Computed values

| crystal | symmetry | system | experiment | method | remark | result |
|---|---|---|---|---|---|---|
| Y₂Pt₂In | Immm, #71 | - | - | r²SCAN | - | density of states within about 0.2 eV of the Fermi level 0.522 states/eV per atom |
| SnGe3STe3 | Pm | - | - | HSE06 | - | formation energy -0.10 eV per atom |
| Bi₄Te₄I₃Cl | Cm, #8 | - | - | PBEsol+D3(BJ) | - | hole mass (harmonic mean over directions) 0.727 m_e |
| Ti2VGeSi5 | C2 | - | - | LDA | - | formation energy -0.58 eV per atom |
| Ta₂SiGe | Cmmm, #65 | - | - | LDA | - | formation energy -0.20 eV per atom |
| ScCuOSe | P4/nmm, #129 | - | - | HSE06 | - | theoretical band gap 2.30 eV |
| Sc₂InAlN₄ | R3̄m, #166 | - | - | MS1 | - | electron effective mass 0.55 electron masses |
| Pd₇Cd | Fm3̄m, #225 | +1.2% uniaxial strain along [110] | - | GFN1-xTB (tight binding) | without LO-TO splitting | highest zone-center phonon 189 cm⁻¹ |
| CuInSe2 | P-4m2 | - | CuInSe2 (chalcopyrite, I-42d): band gap 1.02 eV (approximate) | AK13 | - | theoretical band gap 0.48 eV |
| B₄P₂AsSb | Pmm2, #25 | at 10 GPa | - | GGA-PBEsol | without LO-TO splitting | highest zone-center phonon 791 cm⁻¹ |
| Mg₃Au₄Sn | Im3̄m, #229 | - | - | rev-vdW-DF2 | - | density of states within about 0.2 eV of the Fermi level 0.305 states/eV per atom |
| BaSrTe₂ | R3m, #160 | - | - | WC | - | formation energy -1.71 eV per atom |